Simulation summary

AlB2N3 (Imm2) by DFT-r2SCAN -> a 2.724 Å, lattice parameter b 8.176 Å, c-axis length 3.914 Å, D_calc 3.452 g/cm3, average nearest-neighbor distance ⟨d_NN⟩ 1.615 Å, shortest B nearest-neighbour distance 1.572 Å
C2F4 (P21/c), at 3 GPa by HSE06+D3 -> a 4.276 Å, lattice parameter b 5.767 Å, c-axis length 6.012 Å, D_calc 2.546 g/cm3, average nearest-neighbor distance ⟨d_NN⟩ 1.314 Å, shortest F nearest-neighbour distance 1.315 Å
CuPtTi4 (Cmmm) by DFT-r2SCAN -> a 4.314 Å, lattice parameter b 10.06 Å, c-axis length 4.309 Å, D_calc 7.995 g/cm3, average nearest-neighbor distance ⟨d_NN⟩ 2.704 Å, average distance from Pt to its 12 nearest neighbors 2.819 Å
AlRhTiMg (F-43m) by DFT-r2SCAN -> a 6.226 Å, D_calc 5.560 g/cm3, average nearest-neighbor distance ⟨d_NN⟩ 2.696 Å
Cu8RhNi (P2/m) by DFT-r2SCAN -> a 4.383 Å, lattice parameter b 2.557 Å, c-axis length 10.45 Å, D_calc 9.581 g/cm3, average nearest-neighbor distance ⟨d_NN⟩ 2.516 Å, lattice angle β of the conventional cell 97.30 degrees
AlY2N3 (Immm) by DFT-r2SCAN -> a 3.249 Å, lattice parameter b 4.815 Å, c-axis length 9.771 Å, D_calc 5.362 g/cm3, average nearest-neighbor distance ⟨d_NN⟩ 2.231 Å, shortest N nearest-neighbour distance 2.169 Å
MgBaO2 (P4/nmm) by DFT-HSE06 -> a 3.927 Å, c-axis length 7.788 Å, D_calc 5.354 g/cm3, average nearest-neighbor distance ⟨d_NN⟩ 2.185 Å
Al4Co5Ge (P4/mmm), -0.5% axial strain in the [001] direction by DFT-r2SCAN -> a 2.854 Å, c-axis length 14.03 Å, D_calc 6.904 g/cm3, average nearest-neighbor distance ⟨d_NN⟩ 2.446 Å, shortest Co nearest-neighbour distance 2.435 Å, longest Co–X distance (X = first-shell neighbor) 2.859 Å
Ga4In2PSb5 (P3m1), -1.2% biaxial strain in the (11-20) plane by DFT-r2SCAN -> a 4.332 Å, c-axis length 21.19 Å, D_calc 5.482 g/cm3, average nearest-neighbor distance ⟨d_NN⟩ 2.608 Å, shortest Sb nearest-neighbour distance 2.624 Å, longest Sb–X distance (X = first-shell neighbor) 2.790 Å
AlIn4P3As2 (R3m) by DFT-r2SCAN -> a 4.170 Å, c-axis length 51.19 Å, D_calc 4.712 g/cm3, average nearest-neighbor distance ⟨d_NN⟩ 2.520 Å
chalcopyrite copper indium disulfide (I-42d), (001) plane strained biaxially by +1% by DFT-HSE06 -> a 5.606 Å, c-axis length 11.04 Å, D_calc 4.639 g/cm3, average nearest-neighbor distance ⟨d_NN⟩ 2.385 Å, shortest Cu nearest-neighbour distance 2.353 Å, longest Cu–X distance (X = first-shell neighbor) 2.353 Å; vs measured: unstrained CuInS2 (chalcopyrite, I-42d): a = 5.52, c = 11.06 Å, density 4.71 g/cm³
Zn2Cd2MgS5 (Imm2), (001) plane strained biaxially by +1% by DFT-HSE06 -> a 4.025 Å, lattice parameter b 4.026 Å, c-axis length 28.10 Å, D_calc 3.940 g/cm3, average nearest-neighbor distance ⟨d_NN⟩ 2.440 Å, shortest Cd nearest-neighbour distance 2.533 Å